Simulation summary

Task: estimate the RPBE result for the (123) surface plane of Cu9La3Pd2 [Immm].
Answer: adsorption energy of H by RPBE -0.19 eV

Task: estimate the RPBE result for the (10-10) surface plane of rubidium arsenide [P63/mmc] (remark: relaxed again to a volume 13% larger than its try's).
Answer: adsorption energy of H by RPBE -0.23 eV, adsorption energy of O by RPBE 0.44 eV and adsorption energy of H less that of O by RPBE -0.67 eV

Task: estimate the RPBE result for the (100) surface plane of lithium [Fm-3m].
Answer: adsorption energy of H by RPBE -0.57 eV, adsorption energy of OH by RPBE -2.06 eV and adsorption energy of H less that of OH by RPBE 1.49 eV

Q: What does RPBE give for the (012) surface plane of IrNi3Si4 [P21/m]?
A: The adsorption energy of H by RPBE is -0.58 eV.

Task: estimate the RPBE result for the (010) surface plane of InS3Sc [Cmc21].
Answer: adsorption energy of H by RPBE 1.32 eV

Task: estimate the RPBE result for the (001) surface plane of GeSbZr [P4/nmm].
Answer: adsorption energy of H by RPBE 0.05 eV

Task: estimate the RPBE result for the (001) surface of HfPt6Pb [P4/mmm].
Answer: adsorption energy of H by RPBE -0.41 eV, adsorption energy of S by RPBE -1.88 eV and adsorption energy of H less that of S by RPBE 1.47 eV

Task: estimate the RPBE result for the (01-12) surface of ErNiGeH [P-3m1].
Answer: adsorption energy of H by RPBE -0.23 eV, adsorption energy of S by RPBE -1.474 eV and adsorption energy of H less that of S by RPBE 1.25 eV

Q: What does RPBE give for the (01-18) surface plane of MnNi4Zn3 [R-3m]?
A: The adsorption energy of H by RPBE is -0.56 eV, the adsorption energy of S by RPBE is -2.03 eV and the adsorption energy of H less that of S by RPBE is 1.48 eV.

Task: estimate the RPBE result for Hf5N2 [C2/c].
Answer: adsorption energy of H by RPBE -1.11 eV

Task: estimate the RPBE result for the (131) surface plane of In2Lu [Cmmm].
Answer: adsorption energy of H by RPBE -0.45 eV, adsorption energy of OH by RPBE -1.65 eV and adsorption energy of H less that of OH by RPBE 1.21 eV

Q: What does RPBE give for the (010) surface plane of Mg3S2Se [Cc]?
A: The adsorption energy of H by RPBE is 1.92 eV.

Q: What does RPBE give for the (100) surface plane of Ge2Ni6Sc3 [Im-3m] (slab: large)?
A: The adsorption energy of H by RPBE is -0.68 eV, the adsorption energy of S by RPBE is -3.93 eV and the adsorption energy of H less that of S by RPBE is 3.26 eV.

Task: estimate the RPBE result for the (0001) surface plane of Ba3FeN3 [P63/m] (slab: large) (remark: relaxed again to an a axis 7% longer than its try's).
Answer: adsorption energy of H by RPBE -0.64 eV

Q: What does RPBE give for the (010) surface plane of B2C6Ca [Fmm2]?
A: The adsorption energy of H by RPBE is 0.00 eV.

Q: What does RPBE give for the (001) surface plane of CuLiP [C2/m] (slab: large)?
A: The adsorption energy of H by RPBE is -0.22 eV.

Task: estimate the RPBE result for the (0001) surface plane of Ag2Cs2Pd [R-3m].
Answer: adsorption energy of H by RPBE 0.05 eV, adsorption energy of S by RPBE -1.288 eV and adsorption energy of H less that of S by RPBE 1.34 eV

Task: estimate the RPBE result for the (001) surface plane of Ca2Pt2Sb [Immm].
Answer: adsorption energy of H by RPBE -0.13 eV, adsorption energy of CO by RPBE -0.74 eV and adsorption energy of H less that of CO by RPBE 0.61 eV

Q: What does RPBE give for the (10-11) surface plane of AsBaPd [P-6m2]?
A: The adsorption energy of H by RPBE is -0.12 eV, the adsorption energy of O by RPBE is -0.15 eV and the adsorption energy of H less that of O by RPBE is 0.04 eV.

Task: estimate the RPBE result for the (131) surface plane of MnPt5 [Cmmm].
Answer: adsorption energy of H by RPBE -0.34 eV, adsorption energy of CH3 by RPBE 1.26 eV and adsorption energy of H less that of CH3 by RPBE -1.60 eV

Task: estimate the RPBE result for Be17Zr2 [R-3m].
Answer: adsorption energy of H by RPBE -0.94 eV

Q: What does RPBE give for the (102) surface plane of AsLaNiO [P4/nmm] (slab: large)?
A: The adsorption energy of H by RPBE is 0.22 eV, the adsorption energy of S by RPBE is -0.637 eV and the adsorption energy of H less that of S by RPBE is 0.85 eV.

Q: What does RPBE give for the (010) surface plane of Hf5N5Zr [C2/m]?
A: The adsorption energy of H by RPBE is -0.46 eV, the adsorption energy of OH by RPBE is -1.604 eV and the adsorption energy of H less that of OH by RPBE is 1.14 eV.

Q: What does RPBE give for the (104) surface plane of PdTb4Zn3 [P4/mmm]?
A: The adsorption energy of H by RPBE is -0.56 eV.